DFT results

| crystal | space group | system | theory | calculated band gap [eV] | observed |
|---|---|---|---|---|---|
| PtS | P42/mmc | on the r2SCAN structure | an optimally tuned hybrid with spin-orbit coupling | 1.35 | optical gap 0.8 eV (300 K, direct) |